| compound | space group | system | method | result |
|---|---|---|---|---|
| CeMg2H7 | P41212 | - | r2SCAN and PBEsol+U | ionic permittivity 10.9; highest polar longitudinal optical phonon frequency 1333 cm-1 |
| rhombohedral In2(CN2)3 | R-3c, rhombohedral | at T = 300 K | r²SCAN | intragrain lattice thermal conductivity along c for a grain size of 100 nm 6.0 W m⁻¹ K⁻¹ |
| tetragonal Mg2AuIn8 | P4/mmm, tetragonal | - | r²SCAN | E_hull 72 meV/atom |
| tetragonal Mg2Ir5GaSi2 | P4/mbm, tetragonal | - | r²SCAN | asymmetry parameter η of the Si EFG tensor 0.63 |